Computed values

monoclinic HfZr2S3Te3 (Cm, No. 8) was studied in rev-vdW-DF2, where its mean atomic volume equals 26 Å^3/atom. monoclinic Co3Ni3Sn2 (Pm, No. 6) was studied in GGA-PBEsol, where its mean atomic volume equals 12 Å^3/atom. orthorhombic CaMnO3 (Cmcm, No. 63) was studied in MACE-MPA-0 (machine-learned potential), where its mean atomic volume equals 17 Å^3/atom. Within GGA-PBEsol, Ni5Li2Sn (I4/mmm) is found to have a mean atomic volume of 12 Å^3/atom.